Simulation summary

compound; functional; result
a Σ11(113) grain boundary in Mo with S in hole 3 and its roomy atom taken out; LDA (Quantum ESPRESSO, on a learned potential's structure); segregation energy normalised per defect -0.43 eV
Ru (10-13) grain boundary with O segregated to interstitial sites 1 and 3; r2SCAN; "segregation energy normalised per defect -1.71 eV; grain-boundary energy γGB -1.66 J/m2; GB excess volume 0.889 Å; specific resistance γR 0.842 fΩ m²"